Computed values

Crystal, Space group, System, Method, Remark, Result
an extra Zn atom in amorphous TiO2, -, Fermi level at mid-gap, r2SCAN+rVV10 on r2SCAN geometries, not checked against measurements; a learned potential made the glass, lowest-energy charge state 2 e
an extra La atom in hydrogenated amorphous silicon carbide (SiC:H) with 42% H, -, Fermi level at mid-gap, DD-PBE0 on r2SCAN geometries, not checked against measurements; the glass is a bond-switching model, lowest-energy charge state 1 e
one Sr interstitial in carbon-doped oxide (SiCOH) with one in four bridges being CH2, -, "εF = Eg/2, referenced to the VBM", HSE06 on r2SCAN geometries, not checked against measurements; the glass is a bond-switching model, lowest-energy charge state 2 e
K atom inserted into amorphous Ga2O3, -, "εF = Eg/2, referenced to the VBM", r2SCAN+rVV10 on r2SCAN geometries, not checked against measurements; a learned potential made the glass, lowest-energy charge state 1 e
Na atom inserted into amorphous Al2SiO5, -, "εF = Eg/2, referenced to the VBM", r2SCAN+rVV10 on r2SCAN geometries, not checked against measurements; a learned potential made the glass, lowest-energy charge state 1 e
Sb atom inserted into amorphous Si3N4, -, "εF = Eg/2, referenced to the VBM", r2SCAN, not checked against measurements; a learned potential made the glass; the guest binds to a flaw of the glass in some cells, lowest-energy charge state 0.00 e
single Rb atom inserted into an organosilicate glass network (SiCOH) with a 2:3 ratio of methyl groups to Si atoms, -, "εF = Eg/2, referenced to the VBM", PBEsol on r2SCAN geometries, not checked against measurements; the glass is a bond-switching model, lowest-energy charge state 1 e
cubic gallium arsenide, "F-43m, cubic", "substitutional Zn on the Ga site at the Ga-core 30° Shockley partial, Burgers vector 1/6⟨112⟩, line along ⟨110⟩, glide plane (111), core structure: glide set, with its core atoms paired along the line, one defect per 16.0 Å of line", HSE06 on r2SCAN geometries, not checked against measurements, "lowest-formation-energy charge state in the dislocation core, EF at midgap 1 e; stable q (bulk site, EF − EV = Eg/2) -1 e"
Al atom inserted into amorphous AlN, -, "εF = Eg/2, referenced to the VBM", r2SCAN, not checked against measurements; a learned potential made the glass; an electronic state is unsure, lowest-energy charge state 1 e
an extra Ge atom in hydrogenated amorphous silicon nitride (SiN:H) with 20% H, -, Fermi level at mid-gap, r2SCAN+rVV10 on r2SCAN geometries, not checked against measurements; the glass is a bond-switching model; no lower charge was tried; the guest binds to a flaw of the glass in some cells, lowest-energy charge state 0.00 e
one Pb interstitial in porous carbon-doped oxide (SiCOH) with a methyl-to-Si ratio of 2/3, -, "εF = Eg/2, referenced to the VBM", PBEsol on r2SCAN geometries, not checked against measurements; the glass is a bond-switching model; a higher charge may be more stable, lowest-energy charge state 1 e
cubic germanium, "Fd-3m, cubic", "P_Ge at the 90° Shockley partial, Burgers vector 1/6⟨112⟩, line along ⟨110⟩, glide plane (111), core structure: glide set, with the double-period reconstruction, one defect per 16.1 Å of line", HSE06 on r2SCAN geometries, not checked against measurements; an electronic state is unsure, "lowest-formation-energy charge state in the dislocation core, EF at midgap 1 e; stable q (bulk site, EF − EV = Eg/2) 1 e"
hexagonal silicon carbide, "P63mc, hexagonal", "hydrogen interstitial at the 90-degree Si-core basal-plane Shockley partial, 4H polytype, Burgers vector 1/3⟨1-100⟩, line along ⟨11-20⟩, glide plane (0001), core structure: glide set, with the single-period reconstruction, one defect per 12.3 Å of line", HSE06 on r2SCAN geometries, not checked against measurements, "lowest-formation-energy charge state in the dislocation core, EF at midgap 1 e; stable q (bulk site, EF − EV = Eg/2) 1 e; core-site defect level (+1/0) above bulk Ev 1.84 eV; core-site defect level (0/-1) above bulk Ev 1.98 eV; ε(+1/-1) − E_VBM in the bulk 1.77 eV"
Al atom inserted into amorphous InGaZnO4, -, "εF = Eg/2, referenced to the VBM", PBEsol on r2SCAN geometries, not checked against measurements; a learned potential made the glass, lowest-energy charge state 3 e
single Li impurity atom in glassy SiOₓ with x = 1.5, -, "εF = Eg/2, referenced to the VBM", PBEsol on r2SCAN geometries, not checked against measurements; the glass is a bond-switching model, lowest-energy charge state 1 e
Na atom inserted into amorphous CaMgSi2O6, -, "εF = Eg/2, referenced to the VBM", r2SCAN, not checked against measurements; a learned potential made the glass, lowest-energy charge state 1 e
an extra In atom in amorphous SiOₓ with x = 1.5, -, Fermi level at mid-gap, r2SCAN, not checked against measurements; the glass is a bond-switching model, lowest-energy charge state 1 e
interstitial Cu in a-Si:H with 10 at.% H, -, "εF = Eg/2, referenced to the VBM", r2SCAN+rVV10 on r2SCAN geometries, not checked against measurements; a learned potential made the glass, lowest-energy charge state 1 e
Ru atom inserted into amorphous HfO2, -, "εF = Eg/2, referenced to the VBM", r2SCAN, not checked against measurements; a learned potential made the glass, lowest-energy charge state 2 e
interstitial K in a-Si:H with 10 at.% H, -, "εF = Eg/2, referenced to the VBM", HSE06 on r2SCAN geometries, not checked against measurements; a learned potential made the glass, lowest-energy charge state 1 e
Ga atom inserted into amorphous InGaZnO4, -, "εF = Eg/2, referenced to the VBM", PBEsol on r2SCAN geometries, not checked against measurements; a learned potential made the glass, lowest-energy charge state 3 e
single Ga impurity in OSG (SiCOH) with a CH3/Si ratio of 1, -, "εF = Eg/2, referenced to the VBM", r2SCAN, not checked against measurements; the glass is a bond-switching model, lowest-energy charge state 1 e
an extra Sr atom in hydrogenated amorphous silicon carbonitride (SiCN:H) with 39% H, -, Fermi level at mid-gap, r2SCAN, not checked against measurements; the glass is a bond-switching model; no lower charge was tried, lowest-energy charge state 0.00 e
Pb atom inserted into amorphous Si3N4, -, "εF = Eg/2, referenced to the VBM", r2SCAN+rVV10 on r2SCAN geometries, not checked against measurements; a learned potential made the glass; no lower charge was tried; the guest binds to a flaw of the glass in some cells, lowest-energy charge state 0.00 e